RPBE predicts that a 2D sheet of Mo$_3$S$_4$Se$_2$ has an electron affinity (EA) of 3.8 eV.
GGA-PBE gives Ti$_2$GeSi$_3$ [C2, monoclinic] a mean density of states in a window of roughly ±0.2 eV centred on E$_F$ of 0.370 states/eV per atom.